First-principles data

Formula, Symmetry, Theory, Remark, Result
hexagonal CaMgPt, P-62m, r²SCAN, -, "electrons per atom (filled shells, Pt 5d) 9.6; band centre from the Fermi level (filled shells, Pt 5d) -3.10 eV"
Hf6AlP2, P-62m, r²SCAN, -, computed band gap 0.00 eV
hexagonal Y15Si9C, P6_3mc, r²SCAN, "metallic, and in good metals electrons carry most of the heat", bulk over shear modulus 1.33; longitudinal sound speed 5.78 km/s; transverse sound speed 3.54 km/s; mean sound speed 3.91 km/s; Debye temperature 404 K; minimum lattice thermal conductivity 0.86 W/(m K)
monoclinic BaIn2PaBr8, P2/m, r2SCAN+rVV10, -, volume 36.7 Å³ per atom